According to r2SCAN ΔSCF on r2SCAN+rVV10 geometries, a surface Ti atom (bonded to 5 O, and to N of the adsorbate; 0.3 Å below the adsorbate-free surface's top heavy atom) beside the adsorbed product of the step Ta(NMe2)5 → Ta(NMe2)4* + NMe2* on bare anatase TiO2(101) (coverage 0.86 per nm²) (remark: its lab check passed, but had no case like this; its calibration, in a metal, may not carry over; the product may have lower forms; less sure, as electrons probably drifted into a level that the hole pulls down; less sure for a transition metal in a compound) has a Ti 2p3/2 binding energy (referenced to the vacuum level of the adsorbate-free surface, calibrated to one measured line) of 462.73 eV.